Simulation summary

| crystal | symmetry | system | method | minimum optical phonon frequency ω_min at the Γ point (imaginary modes negative) [cm^-1] |
|---|---|---|---|---|
| SnC | P3m1 | +2.4% biaxial strain in the (0001) plane | DFT-r2SCAN | 38.09 |